| compound | space group | system | method | remark | result |
|---|---|---|---|---|---|
| In3Ga2Tl2P7 (indium gallium thallium phosphide) | R3m, no. 160 | - | PBEsol | - | Hill-averaged shear modulus G_H 33.24 GPa; Young's modulus E in the Hill approximation 85.42 GPa; c11 115.1 GPa; c12 43.12 GPa; c13 37.12 GPa; c33 130.4 GPa |
| MoTiSiGe3 | C2, no. 5 | biaxial ε_∥ = -1.5%, (010) plane | r2SCAN | - | lattice constant a 4.770 Å; b lattice parameter 8.751 Å; unit-cell edge length c 4.883 Å; mass density 7.277 g/cm^3; average nearest-neighbour interatomic distance 2.524 Å; minimum first-shell distance around Si 2.490 Å |
| ZrPtSSe3 | P3m1, no. 156 | - | LDA | - | volume 21.2 Å3/atom |
| V2Ni | Fmmm | - | r2SCAN | - | ΔE_f -0.14 eV atom⁻¹ |
| P2Se3 | P-3m1 | on the lattice of As2Se3 | HSE12s | - | computed band gap 0.40 eV |
| TiWSi2C4 | P3m1 | - | HSE06 | - | ΔE_f 0.04 eV atom⁻¹ |
| TaReS3Te | P3m1, no. 156 | - | optB86b-vdW | - | magnetization M 0.00 μ_B/atom |
| NaGaGeSe2S2 | C2 | - | PET-OMAD-S (machine-learned potential) | - | Hill-averaged shear modulus G_H 10.47 GPa; Young's modulus E in the Hill approximation 27.27 GPa; highest zone-center phonon frequency of the computed cell 377.4 cm^-1; energy relative to the composition-weighted average of NaGaGeS4 and NaGaGeSe4 in their I-4 forms -2.665 meV/atom; Poisson's ratio (Hill) 0.302; longitudinal sound velocity v_l (polycrystalline) 3.204 km s⁻¹ |
| RuFeO3 (ruthenium iron oxide) | Amm2, no. 38 | - | SevenNet-0 (machine-learned potential) | not the ground state; doubtful: it relaxed to a cell whose proportions differ from the given one's by over 8% | volume 12.8 Å3/atom |
| ZnNb2B6 (zinc niobium boride) | P6/mmm, no. 191 | - | r2SCAN | - | ΔE_f -0.40 eV atom⁻¹ |
| GeN | Pnnm, no. 58 | - | r²SCAN+D3(BJ) | - | lowest zone-center optical phonon frequency (negative if imaginary) 67.10 cm^-1; ⟨ε_∞⟩ 5.984; directionally averaged long-wavelength refractive index 2.446 |
| Cu3Au-type Ni3In | - | - | MACE-MPA-0 (machine-learned potential) | - | volume 13.1 Å3/atom |
| LiTiRhPb | F-43m | +1% uniaxial strain along [001], other dimensions held | GLLB-SC | - | computed minimum direct band gap 1.858 eV |
| ordered In0.2Ga0.8P | I-4m2, no. 119 | - | PBEsol | - | lowest zone-center optical phonon frequency (negative if imaginary) 61.97 cm^-1 |
| AuSbS | Pmn21 | - | r2SCAN | doubtful: it relaxed to a cell whose proportions differ from the given one's by over 8%; without LO-TO splitting | highest-frequency Γ mode without LO–TO splitting 297 cm^-1 |
| ordered Sn0.5Ge1.5C | P3m1, no. 156 | at a pressure of 5 GPa | r²SCAN+SOC | - | average DOS within approximately ±0.2 eV of the Fermi level 0.127 states/eV per atom |
| NbVRu2 intermetallic | P4/mmm, no. 123 | - | r2SCAN | - | volume 14.6 Å3/atom |
| SrN6 (strontium nitride) | Fddd, no. 70 | at a pressure of 5 GPa | HSE06 | - | distance from Sr to its farthest first-shell neighbor 2.660 Å; volumetric strain -10.39 % |
| Ba2NiCu intermetallic | R3m, no. 160 | constrained to the Ba2PtCu lattice | HSE06 | - | computed band gap 0.00 eV |
| MgIr2Ga intermetallic | P4/mmm, no. 123 | +1.5% biaxial strain in (100), no Poisson relaxation | PET-OMAD-S (machine-learned potential) | - | lowest zone-center optical phonon frequency (negative if imaginary) 78.61 cm^-1 |
| BaTaO3 (barium tantalum oxide) | Pm-3m, no. 221 | - | LDA+SOC | - | volume 13.3 Å3/atom |
| Cd4TeS3 | P-43m | - | PBEsol | - | directionally averaged lattice thermal conductivity κ_L at 300 K 5.480 W/(m·K); orientation-averaged phonon thermal conductivity at 300 K for isotopically pure material 5.582 W/(m·K) |
| AuCu I | - | uniaxial strain ∥ [001]: -2.4%, transverse dimensions constant | PBEsol | doubtful | avg. Fermi velocity v_F 9.437 10⁵ m/s |
| FeNi2S4 (iron nickel sulfide) | C2/m, no. 12 | - | optB86b-vdW | doubtful: it includes the strain energy of another functional's geometry | ΔE_f -0.47 eV atom⁻¹ |